SrTiP2O8 [C2/c]; PBEsol; formation energy -2.8 eV atom⁻¹
Ag2ReF6 [P-3m1]; AM05 (remark: doubtful: it includes the strain energy of another functional's geometry); formation energy -1.5 eV atom⁻¹
PbGe8C [R3m]; r²SCAN+rVV10 (remark: doubtful: it includes the strain energy of another functional's geometry); formation energy 0.4 eV atom⁻¹
Sn2Cd2S3Te [P4mm]; SCAN (remark: doubtful: it includes the strain energy of another functional's geometry); formation energy -0.4 eV atom⁻¹
TaTiCo4Al2 [P4/mmm]; WC (remark: doubtful: it includes the strain energy of another functional's geometry); formation energy -0.6 eV atom⁻¹
Yb3Ag2HgGe3 [Cm]; MS-PBEl (remark: doubtful: it includes the strain energy of another functional's geometry); formation energy -0.6 eV atom⁻¹
Pb5ZnSeTe5 [P3m1]; PET-OMAD-S (machine-learned potential); formation energy -0.3 eV atom⁻¹
Ti6TaAl5 [P2/m]; WC (remark: doubtful: it includes the strain energy of another functional's geometry); formation energy -0.3 eV atom⁻¹
BaSrSn4O6 [Amm2]; SevenNet-l3i5 (machine-learned potential); formation energy -1.8 eV atom⁻¹
Rb3NaAu2P2 [Pm]; PBEsol+D3(BJ) (remark: doubtful: it includes the strain energy of another functional's geometry); formation energy -0.4 eV atom⁻¹
Al3P2As [P3m1]; LDA; formation energy -0.6 eV atom⁻¹
YCoAlGa [Cmc2_1]; r2SCAN; formation energy -0.5 eV atom⁻¹
CoAg2Cu3Sn6 [P3m1]; rSCAN (remark: doubtful: it includes the strain energy of another functional's geometry); formation energy 0.1 eV atom⁻¹
BaPb2Te3 [P-3m1]; PET-OMAD-S (machine-learned potential); formation energy -0.8 eV atom⁻¹
Ta4Nb3W [P4/mmm]; r2SCAN; formation energy 0.0 eV atom⁻¹
YSc4Ru5 [P4/mmm]; PBEsol; formation energy -0.4 eV atom⁻¹
Sc2GeAt2 [R-3m]; rev-vdW-DF2; formation energy -1.1 eV atom⁻¹
Cu2TiN2 [P-3m1]; HSE06; formation energy -0.4 eV atom⁻¹
Y4PAsSb2 [P2/m]; PET-OMAD-S (machine-learned potential); formation energy -1.4 eV atom⁻¹
RuCu3Ti5 [I-4m2]; r2SCAN; formation energy 0.4 eV atom⁻¹
Ti3MoAl2 [Cmmm]; SevenNet-l3i5 (machine-learned potential); formation energy -0.4 eV atom⁻¹
Mg4PdPt2 [R-3m]; HSE06; formation energy -0.8 eV atom⁻¹
MnPt6In [P4/mmm]; PBEsol; formation energy -0.3 eV atom⁻¹
InPt5Pd2 [I4/mmm]; r²SCAN+SOC (remark: doubtful: it includes the strain energy of another functional's geometry); formation energy -0.2 eV atom⁻¹